DFT results

| crystal | system | functional | remark | result |
|---|---|---|---|---|
| an O vacancy near the interface of GeO2 on Ge(001) | 5.1 Å into the amorphous GeO2 from interface 2, total charge 0, reaction: Ge-Ge + H2O → Ge-OH + H-Ge | r2SCAN+rVV10 | one path at one site in one model; may include a change elsewhere in the stack; the top is that of the reactants' approach, before the bond breaks; not checked against measurements | activation barrier in the forward direction 0.60 eV; barrier height for the reverse reaction 1.18 eV |
| an O vacancy near the interface of HfO2 on Si(001) | 6.5 Å into the amorphous HfO2 from interface 1, the upper (001) face of Si against HfO2, total charge +2, reaction: H in the O vacancy + H on a nearby anion → the vacancy + H2 | HISS | one path at one site in one model; the H2 is bound to the site; a doubtful saddle; no saddle lies above both ends; not checked against measurements | activation barrier in the forward direction 1.18 eV |
| an O vacancy near the interface of amorphous HfO2 on monolayer MoS2 | 3.1 Å into the amorphous HfO2 from interface 1, total charge +2, reaction: among the atoms of H in the O vacancy + H on a nearby anion, a step that breaks O-H and forms Hf-H, O-H and O-H | HISS | one path at one site in one model; a more direct path may be much lower; not checked against measurements | activation barrier in the forward direction 1.89 eV; barrier height for the reverse reaction 1.52 eV |
| a regular Hf-O bond near the interface of orthorhombic HfO2(100) on amorphous SiO2 | 0.6 Å into the orthorhombic HfO2 from interface 1, total charge 0, reaction: Hf-O + HF → Hf-F + H-O | r2SCAN meta-GGA | one path at one site in one model; not checked against measurements | activation barrier in the forward direction 0.40 eV; barrier height for the reverse reaction 0.49 eV; energy change of the reaction (products minus reactants) -0.09 eV |